Computed values

When interstitial H (charge -1; 0.3 Å into the Al0.25Ga0.75N from the interface at the N face (000-1) of GaN; nearest its centre are H at 0.0 Å, Al at 1.8 Å and Ga at 1.8 Å) in a stack of fully strained Al₀.₂₅Ga₀.₇₅N epilayer on GaN(0001) is calculated with PBEsol on HSE06 geometries (remark: atoms' shifts narrowly missed their lab check; one small model of the interface; the alloy is an ordered stand-in), the initial-state Ga 2p binding-energy shift caused by the defect (one atom 2.7 Å from the defect's centre) is -0.31 eV, the initial-state Ga 2p binding-energy shift caused by the defect (mean over 2 atoms 3.7 Å from the defect's centre) is -0.42 eV, the initial-state Ga 2p binding-energy shift caused by the defect (one atom 3.8 Å from the defect's centre) is -0.42 eV and the initial-state Al 2p binding-energy shift caused by the defect (one atom 3.8 Å from the defect's centre) is -0.42 eV.

When SiH3(NMe2) adsorbed on α-quartz SiO2(10-10) with 7.6 vicinal silanols per nm² (coverage 0.76 per nm², intact) is calculated with r2SCAN+rVV10, the deformation energy of the surface is 0.32 eV, the deformation energy of the adsorbate is 0.06 eV, the interaction energy of the deformed adsorbate and surface is -1.14 eV and the nonlocal dispersion term of the adsorption energy is -0.28 eV.

We ran ωB97X-D3(BJ) on the gas-phase TS for protolytic formation of NbF₃I₂ from NbF₄I and HI with release of HF (reaction path with spin multiplicity 1) and found that its H-F distance (forming bond) is 1.25 Å and its H-F Mayer bond order (forming bond) is 0.33.

When a Zn atom (neighbours O at 1.95, 2.00 and 2.07 Å; H at 1.65 Å; nearest metal In at 3.10 Å; 1.65 Å from the defect) at an O vacancy holding two H (charge 0; as two H on metals; the missing O was bonded to 2 In and 1 Zn; nearest metals Zn at 2.0 Å, In at 2.2 Å, In at 2.5 Å, Zn at 2.7 Å and In at 3.5 Å) in a-InZnO (In:Zn = 5:1) is calculated with HSE06 on r2SCAN geometries (remark: such values missed their lab check; a learned potential made the glass; includes a lasting rearrangement of the glass), the quadrupole coupling C_Q of ⁶⁷Zn is 13.4 MHz and the field-gradient asymmetry η is 0.40.

We ran rev-vdW-DF2 on the Langmuir–Hinshelwood step MoO₂Cl₂* + B* → MoO₂Cl* + BCl* on the (321) surface of Mo precovered with 16.2 B per nm² (A = 1.11 nm²) (remark: the barrier may be far too high, as the path may not begin at the reactant's lowest pose; the surface itself rearranges; the layer rearranges into a higher form than its reference, and a lower one may exist; the search may have missed a lower arrangement of the layer) and found that its Mo-Cl distance in the transition state (breaking bond) is 3.56 Å, its Cl-B distance in the transition state (forming bond) is 2.33 Å, its magnitude of the transition state's imaginary frequency (rigid slab) is 132 cm-1, its net Bader charge on the adsorbate in the transition state is -1.50 e and its zero-point correction to the forward barrier is -0.02 eV.

We ran DFT (r2SCAN) on a Be atom occupying an Al lattice site complexed with a Te atom occupying an As lattice site in aluminum arsenide (charge 0, atom: Al with 3 As at 2.44 Å and 1 Te at 2.67 Å, 2.7 Å from the defect) and found that its Bader charge of Al (ground state) is 1.97 e and its change in the Bader charge of Al (from the perfect crystal) is -0.02 e.

When an Sn atom inserted into amorphous Si₂N₂O (charge state +2, EF at midgap, averaged over the lowest-energy site of each cell) is calculated with PBEsol on r2SCAN geometries (remark: not checked against measurements; a learned potential made the glass; the guest binds to a flaw of the glass in some cells), the solution energy (against bulk Sn) is 2.59 eV and the solution energy (against a free Sn atom) is -0.98 eV.

When a Si atom (bonded to 1 O at 1.64 Å, 1 N at 1.82 Å and 2 Si at 2.43 to 2.47 Å; bonded to the added N; 0.8 Å into the Si0.75Ge0.25 from the interface) at a Si dangling bond (backed by three Si, a centre of the Pb family) with N in place of the Si (charge 0; 1.2 Å into the Si0.75Ge0.25 from the interface) in a stack of SiO2 on Si0.75Ge0.25(110) strained to Si is calculated with HSE06 ΔSCF (remark: atoms' shifts narrowly missed their lab check; one small model of the interface; the frozen core made Si's shifts 12% too large in test molecules), the core-level Si 2p binding-energy shift (relative to the same atom without the defect) is 1.02 eV.

We ran ωB97M-V/C-PCM//B3LYP-D4 on the aqueous cleavage of the Si-H bond of Si-H on the dimer of a nine-atom cage cut from Si(100) and capped with H (a cluster model of silicon) by HF with H3O⁺ (3 further explicit waters, etchant at 1 mol/L, its parts already together, direct path with no adduct) (remark: this method missed its lab check; the change with temperature is unreliable) and found that its log10 of the Eyring rate per bond in s⁻¹ (80 °C, 1 mol/L of preassociated etchant) is -11.6.

We ran optB88-vdW//rev-vdW-DF2 on Co(CH₂CHCH₂)(CO)₃(g) + 6 H₂O(g) → Co(s) + 3 CO₂(g) + 3 CO(g) + 17/2 H₂(g) (remark: this method missed its lab check, putting depositions too far uphill) and found that its electronic reaction energy is 4.78 eV, its reaction free energy with each gas at 1 bar (200 °C) is -1.03 eV, its reaction free energy with each gas at 1 bar (300 °C) is -1.89 eV and its reaction free energy with each gas at 1 bar (400 °C) is -2.78 eV.

When the reaction Ru(tmm)(CO)3* → Ru(CO)3* + tmm* on Al/Ru-terminated RuAl(110) (tmm: trimethylenemethane) is calculated with harmonic transition-state theory on rev-vdW-DF2 (remark: this method missed its lab check on barriers; a pose with a barely broken bond is lower; DFT didn't follow the whole path), the log10 of the forward rate constant in s⁻¹ (200 °C) is 11.1, the log10 of the forward rate constant in s⁻¹ (300 °C) is 11.4 and the log10 of the forward rate constant in s⁻¹ (400 °C) is 11.6.

When a Ga atom occupying a Sn lattice site complexed with an In atom occupying a Sn lattice site in rutile tin dioxide (charge -1, spin 1/2, about Cs symmetry, nucleus: Sn with 6 O at 2.04 to 2.07 Å, 4.78 Å from the atom with the most spin) is calculated with hybrid DFT (HSE06) (remark: the isotropic part lacks core polarization), the isotropic ¹¹⁹Sn hyperfine coupling a is 13.7 MHz and the axial ¹¹⁹Sn hyperfine coupling b (A∥ = a + 2b) is 0.41 MHz.

We ran rev-vdW-DF2 on SiH3SiH2 adsorbed on Si-terminated Mo3Si(110) precovered with 3.7 N(CH3)2 per nm² (1.35 nm² cell) (remark: the layer rearranges into a higher form than its reference, and a lower one may exist; an adsorbate has partly split; the search may have missed a lower arrangement of the layer) and found that its net Bader charge on the adsorbate is -0.53 e, its work function change on adsorption is 0.38 eV and its highest harmonic wavenumber of the adsorbate is 2106 cm-1.

We ran ωB97M-V//ωB97X-D3(BJ) on the gas-phase reaction of Ta(N(CH₃)₂)5 with H₂O₂ to form Ta(N(CH₃)₂)4(OOH) and HN(CH₃)₂ and found that its Eckart tunneling factor at the highest transition state (100 °C) is 1, its Eckart tunneling factor at the highest transition state (200 °C) is 1, its Eckart tunneling factor at the highest transition state (300 °C) is 1 and its Eckart tunneling factor at the highest transition state (400 °C) is 1.

When an ordered monolayer of the amine C6H7N (R-NH2 → RNH2*, R = phenyl) on bare Cu(100) (4.51 molecules per nm², 2 per cell) is calculated with rev-vdW-DF2 (remark: this kind of calculation missed its lab check; such changes were mostly too negative; not every molecule is bonded to the surface), the change in work function on coating is -1.31 eV.

We ran PBE0-D3(BJ)/SMD//B3LYP-D4 on HF-induced splitting of Si(OH)₂F-OSiH₃ (SiO₂ model cluster) at its Si–O bond under aqueous conditions (2 extra explicit H2O, [etchant] = 1 M, associative pathway) (remark: this method missed its lab check) and found that its Gibbs energy of the product complex relative to the separated reactants (25 °C) is 10.6 kJ/mol.

We ran hybrid DFT (HSE06) on Y on Al's site next to interstitial H in wurtzite AlN in P63mc (charge 0, spin 1/2, about Cs symmetry, nucleus: N with 3 Al at 1.87 Å and 1 Y at 2.22 Å, 2.28 Å from the atom with the most spin) (remark: this charge is never the stable one) and found that its isotropic ¹⁴N hyperfine coupling a is 5.68 MHz, its axial ¹⁴N hyperfine coupling b (A∥ = a + 2b) is 2.40 MHz, its quadrupole coupling eQVzz/h of ¹⁴N is -1.03 MHz, its field-gradient asymmetry η is 0.00, its net spin on the atom (in its Voronoi cell) is 0.041 electrons and its net s spin on the atom (in its PAW sphere) is 0.002 electrons.

We ran HSE06 (relaxed in HSE06) on O-site Cl in amorphous In-Ga mixed oxide ([In]:[Ga] = 3:1) (O site originally coordinated by four In atoms at 2.15, 2.16, 2.17 and 2.21 Å) (remark: a learned potential made the glass; not checked against measurements; one site in one model; includes a lasting rearrangement of the glass) and found that its Fermi level, counted upwards from the conduction band minimum, at which the ion takes two electrons and parts into a neutral O vacancy and a distant ion (charge +1) is 1.10 eV.

We ran r2SCAN on HSE06 geometries on a C atom occupying a N lattice site complexed with a C atom occupying a N lattice site in hexagonal boron nitride (at the measured lattice, charge +1, spin 1/2, about C2v symmetry, nucleus: N with 3 B at 1.42 to 1.46 Å, 2.56 Å from the atom with the most spin) and found that its quadrupole coupling eQVzz/h of ¹⁴N is 1.15 MHz and its net spin on the atom (in its Voronoi cell) is 0.121 electrons.

We ran r2SCAN on r2SCAN+rVV10 geometries on a free-standing (100) slab of tetragonal (P42/nmc) HfO₂ with 8 cation layers (indexed with a = 3.6 Å, b = 3.6 Å, c = 5.2 Å, coverage of 4 H₂O per 37 Å² on each surface) (remark: not checked against measurements; it may have no barrier to the lower form; only metastable) and found that its energy relative to the bulk monoclinic (P21/c) phase and free H2O at 0 K is -9.4 meV per cation.

We ran harmonic transition-state theory on RPBE//rev-vdW-DF2 on on-surface decomposition of Al(N(CH₃)₂)3Cl* to Al(N(CH₃)₂)3* and Cl* on Al/Cu-terminated η2-CuAl(001) (b < c < a convention) and found that its log10 of the forward rate constant in s⁻¹ (200 °C) is 5.8, its log10 of the forward rate constant in s⁻¹ (300 °C) is 7.3, its log10 of the forward rate constant in s⁻¹ (400 °C) is 8.3 and its log10 of the backward rate constant in s⁻¹ (300 °C, per site at unit coverages) is 2.0.

When the band of the scissor of SiH2 bonded to three Ir (one mode per cell) at the reacting site before the step SiH3* → SiH2* + H* (earlier: SiH4 dissociates at its bond to H) on bare Ir(111) (1.0 nm² cell) is calculated with rev-vdW-DF2 (remark: such values missed their lab check in r2SCAN+rVV10; one H had left the Si atom beforehand, which the equation doesn't show), the harmonic wavenumber is 922 cm-1.

We ran LAK on r2SCAN geometries on an O atom (bonded to 1 In and 2 Ga; 3.64 Å from the defect) at interstitial H (charge -1; as a hydroxyl; nearest metals Ga at 2.5 Å, Ga at 2.5 Å, Ga at 2.5 Å, Ga at 2.6 Å and In at 2.8 Å) in amorphous In-Ga oxide (In:Ga = 1:2) (remark: such values missed their lab check; a learned potential made the glass; metals trap two of the electrons, and in HSE06 such forms are almost never as stable as charge +1; includes a lasting rearrangement of the glass) and found that its quadrupole coupling C_Q of ¹⁷O is 3.97 MHz.

When V_O defect in the interface region of a-Al₂O₃ on a-SiO₂ (depth in a-SiO₂ = 0.5 Å, relative to interface 1) is calculated with HISS (remark: one site in one model; one charge is only metastable; the defect moves or rebonds away from this site; the same calculation in HSE06 missed its lab check), the transition level above valence band of amorphous Al2O3 (0/-1) is 7.20 eV.